Calculated properties

r2SCAN+D3(BJ) gives SrN3F in P21/m (remark: without LO-TO splitting) a highest phonon wavenumber at q = 0 (without LO–TO splitting) of 2189 cm^-1. rMS-RPBEl predicts that orthorhombic FeMn3B2 in Fmm2, #42 (+2% biaxial strain in the (001) plane, other dimensions held) has a DOS within ~0.2 eV of EF of 1.075 states/eV per atom, a strain energy of 14.18 meV per atom and a half-trace of the in-plane stress tensor (compression negative) of 13.38 GPa. GGA-PBEsol gives rhombohedral Al3B2As5 in R3m, #160 (remark: without LO-TO splitting) a highest phonon wavenumber at q = 0 (without LO–TO splitting) of 653 cm^-1. HSE predicts that tetragonal Sr2FeO2F2 in I4/mmm, #139 (-1.2% uniaxial strain along [110]) (remark: doubtful) has a calculated energy gap of 1.88 eV. r²SCAN gives orthorhombic AgTlSe in Pnma, #62 (-0.8% biaxial strain in the (010) plane) a calculated direct band gap of 0.898 eV. MACE-MPA-0 (machine-learned potential) predicts that orthorhombic WGa2 in Cmcm, #63 (on the lattice of WAl2) has a lowest q = 0 optical phonon frequency ν_opt (minus sign if imaginary) of 91.28 cm^-1. GGA-PBEsol gives rhombohedral NaYIn2Br6 in R3, #146 (+3.6% shear strain between [0001] and [11-20]) a calculated direct band gap of 3.223 eV. HSE12 predicts that rhombohedral Sc2SiSe in R-3m, #166 (remark: without LO-TO splitting) has a highest phonon wavenumber at q = 0 (without LO–TO splitting) of 355 cm^-1.